Computed values

When ordered Cd0.5Zn0.5In2O4 (space group No. 216) is calculated with r2SCAN meta-GGA, the V/N is 13 Å³/atom.
When ordered Si0.5Ge0.5 (space group No. 166) is calculated with PET-MAD-S 1.6 (machine-learned potential), the second-order elastic constant C44 is 42.42 GPa.
When Ta3CN2 (space group No. 25) (uniaxial strain ∥ [100]: -0.8%) is calculated with PET-OMAD-S (machine-learned potential), the energy relative to the unstrained structure is 1.291 meV per atom and the longitudinal stress in uniaxial tension (+) or compression (−) is -4.614 GPa.
When IrMn (space group No. 123) (uniaxial [110] strain of +3%, laterally clamped) is calculated with MACE-MPA-0 (machine-learned potential), the energy relative to the unstrained structure is 9.060 meV per atom and the longitudinal stress in uniaxial tension (+) or compression (−) is 6.879 GPa.
We ran DFT (PBE) on HfTiW4 (space group F-43m) (+4.5% shear strain between [001] and [110]) and found that its mean density of states in a window of roughly ±0.2 eV centred on EF is 0.432 states/eV per atom, its energy relative to the unstrained structure is 11.71 meV per atom and its shear stress component is 4.689 GPa.
When InGa3Se2S2 (space group P3m1) is calculated with DFT-LDA, the mh* (harmonic average over directions) is 0.245 m_0.
When Zn3SSeTe (space group No. 44) is calculated with PET-OMAD-S (machine-learned potential), the K0 is 60 GPa.
When Ag2CuBi (space group No. 25) is calculated with PBE+D3(BJ), the calculated band gap is 0.0 eV.